First-principles data

With LAK on r2SCAN geometries, we obtain for an O atom (bonded to 1 In, 1 Ga and 2 Zn; to 2 In and 2 Zn without the defect; 2.46 Å from the defect) at interstitial H (charge -1; as H on metal; nearest metals In at 1.8 Å, In at 1.9 Å, Zn at 2.2 Å, Zn at 2.9 Å and Zn at 3.2 Å) in amorphous In-Ga-Zn oxide (In:Ga:Zn = 1:1:2) (remark: such values missed their lab check; a learned potential made the glass; usually not the lowest form at this charge; includes a lasting rearrangement of the glass) a C_Q (e²qQ/h) of ¹⁷O of 3.40 MHz.
Calculations on polar Pca2₁ HfO₂ containing Be on 3.12% of cation sites together with compensating O-site vacancies on 1.56% of O sites ((001) film at +2% biaxial strain, one quasi-random Hf31BeO63 cell, single domain, axis 1 the long one and 3 along the polarization as counted from fluorite) with PBEsol (remark: not checked against measurements) yield an elastic stiffness constant C11 of 243 GPa, an elastic stiffness constant C22 of 341 GPa, an elastic stiffness constant C33 of 319 GPa, an elastic stiffness constant C23 of 97 GPa, an elastic stiffness constant C13 of 68 GPa and an elastic stiffness constant C12 of 77 GPa.
Calculations on the gas-phase ion-pair formation e⁻ + SiF2(NHtBu) → SiF2⁻ + NHtBu⁺ (rearranged) + e⁻ with B2GP-PLYP-D3(BJ)//ωB97X-D3(BJ) (remark: not checked against measurements) yield a 0 K thermochemical threshold energy of 7.04 eV.
Calculations on the reaction Si-O + NH3 → Si-NH2 + H-O of one molecule with one Si-O bond in amorphous SiOₓ with x = 1.75 (modelled as Si40O70) (at one 1.63 Å bond picked for a low transition state, with the attacked Si bonded to 4 O, and the leaving O to 2 Si at an angle of 140° to the bond) with transition-state theory on r2SCAN+rVV10 (remark: not checked against measurements; the glass is a bond-switching model; no tunnelling or back reaction) yield a log10 of the pre-exponential factor in s⁻¹ at 900 °C, including the zero-point contribution of 13.3.
Calculations on polar Pca2₁ ZrO₂ containing Gd on 6.25% of cation sites together with compensating O-site vacancies on 1.56% of O sites ((001) film at -2% biaxial strain, one quasi-random Zr30Gd2O63 cell, uniform polarization reversal with the polar and spacer layers swapping roles) with LDA (remark: not checked against measurements) yield an energy barrier for polarization reversal of 22.7 meV per formula unit, an end-point energy difference of the switching path (final minus initial) at fixed dopant arrangement of 17.5 meV per formula unit and a ½ΔP on switching, c-axis component of 46.6 μC/cm².
With r2SCAN on r2SCAN+rVV10 geometries, we obtain for a surface Si atom (bonded to 3 Si, and to N of the adsorbate; 0.4 Å below the adsorbate-free surface's top heavy atom) beside intact adsorbed Co(CO)3(NO) on pristine p(2×2)-reconstructed Si(100) with buckled dimers (coverage 0.85 per nm²) a Q_Bader of Si (ground state) of 0.81 e and a q_Bader(Si) with the core hole (hole charge included) of -0.25 e.
With transition-state theory with Eckart tunneling on PW6B95-D3(BJ)//ωB97X-D3(BJ), we obtain for the gas-phase reaction WF6 + Si(OH)(CH3)(OSiH3)2 → W(OSi(CH3)(OSiH3)2)F5 + HF (second reactant: a molecular model of a silanol beside a methyl; surface modeled: a low-k organosilicate) (remark: not checked against measurements) a log₁₀ of the second-order rate constant (cm³ molecule⁻¹ s⁻¹) in the infinite-pressure limit at 100 °C of -22.4, a log₁₀ of the second-order rate constant (cm³ molecule⁻¹ s⁻¹) in the infinite-pressure limit at 200 °C of -21.1, a log₁₀ of the second-order rate constant (cm³ molecule⁻¹ s⁻¹) in the infinite-pressure limit at 300 °C of -20.2 and a log₁₀ of the second-order rate constant (cm³ molecule⁻¹ s⁻¹) in the infinite-pressure limit at 400 °C of -19.6.
With r2SCAN, we obtain for rhenium at the zirconium position in polar orthorhombic ZrO₂ (remark: the spin is unsure) an unpaired-electron count n_unp at a net charge of -3 of 0.0, a m_loc(Re), q = +2, PAW-sphere projection of 0.79 μB, a m_loc(Re), q = +1, PAW-sphere projection of 1.61 μB, a m_loc(Re), q = 0, PAW-sphere projection of 2.46 μB, a m_loc(Re), q = -1, PAW-sphere projection of 1.77 μB and a m_loc(Re), q = -2, PAW-sphere projection of 0.94 μB.
With PBE0-D3(BJ)/SMD//B3LYP-D4 with 12 explicit outer waters, we obtain for the aqueous equilibrium [RuF4(H2O)2]⁻ + F⁻ ⇌ [RuF5(H2O)]²⁻ + H2O (remark: the same calculation in ωB97M-V/SMD missed its lab check; the method's mean absolute error on like measurements is 2.2 log units) a log stability constant (log₁₀ K) at 25 °C of -5.2.
Calculations on the reaction Ru(EtCp)(NC4H4) → C11H12NRu* + H* (by C-H scission; Ru(EtCp)(NC4H4) = (ethylcyclopentadienyl)(pyrrolyl)ruthenium) on bare Mo(110) (1.12 nm² cell, gas at 10 Pa) with transition-state theory on optB88-vdW//r2SCAN+rVV10 (remark: r2SCAN+rVV10 missed its lab check on sticking probabilities; with estimated vibrations) yield a log10 of the reverse rate constant in s⁻¹ at 250 °C of 0.1 and a log10 of the reaction probability at 250 °C of 0.0.
With scalar-relativistic r2SCAN, we obtain for an isolated pair of neutral Kr atoms (lowest electronic state found) a highest occupied orbital eigenvalue εH at 1.3 Å of -2.57 eV, a highest occupied orbital eigenvalue εH at 1.4 Å of -2.49 eV, a highest occupied orbital eigenvalue εH at 1.5 Å of -2.62 eV, a highest occupied orbital eigenvalue εH at 1.6 Å of -2.06 eV, a highest occupied orbital eigenvalue εH at 1.8 Å of -3.05 eV and a highest occupied orbital eigenvalue εH at 2 Å of -4.46 eV.
Calculations on the gas-phase reaction Sb(OtBu)3 + H2O → Sb(OH)(OtBu)2 + tBuOH with transition-state theory on PBE0-D3(BJ) (remark: not checked against measurements; the barrier from the reactants' complex may be much higher) yield a log10 of the reaction frequency per molecule (s⁻¹) in 100 Pa of co-reactant at 200 °C of -2.9, a log10 of the reaction frequency per molecule (s⁻¹) in 100 Pa of co-reactant at 300 °C of -2.2 and a log10 of the reaction frequency per molecule (s⁻¹) in 100 Pa of co-reactant at 400 °C of -1.6.
With RPBE + harmonic transition-state theory on rescaled rev-vdW-DF2 geometries and vibrations, we obtain for nitrogen in-diffusion at Rh(110) (1.6 N atoms/nm², from its most stable site on the surface to that up to 2.15 Å deep) a log₁₀ k (T = 200 °C, k in s⁻¹) of 1.8, a log₁₀ k (T = 300 °C, k in s⁻¹) of 3.7 and a log₁₀ k (T = 400 °C, k in s⁻¹) of 5.0.
With PBEsol, we obtain for the band of the bend of SiH bonded to two Cl and O (the lower in wavenumber of 2 such; one mode per cell) at the reacting site after the step O-H* + SiHCl3 → O-SiHCl2* + HCl on amorphous SiO₂ with 4.1 OH/nm² (1.5 nm² cell) (remark: such values missed their lab check in r2SCAN+rVV10; one small patch, and a learned potential made the glass; the product may have lower forms) a ν̃_harm of 762 cm⁻¹.
Calculations on the reaction 1/2 IrAl(s) + Al(C2H5)3(g) → 1/2 IrAl3(s) + 9/4 C(s) + 15/4 CH4(g) with RPBE//rev-vdW-DF2 (remark: this method missed its lab check, putting depositions too far uphill) yield a reaction energy without zero-point or thermal corrections of -2.46 eV, a reaction free energy ΔG(T = 200 °C, pi = 1 bar for each gas) of -3.97 eV, a reaction free energy ΔG(T = 300 °C, pi = 1 bar for each gas) of -4.25 eV and a reaction free energy ΔG(T = 400 °C, pi = 1 bar for each gas) of -4.52 eV.
With r2SCAN-D4//ωB97X-D3(BJ), we obtain for the gas-phase dissociative electron attachment e⁻ + SnCpMe3 → SnCpMe2⁻ (rearranged) + CH3 (remark: not checked against measurements) a 0 K thermochemical threshold energy of 0.57 eV.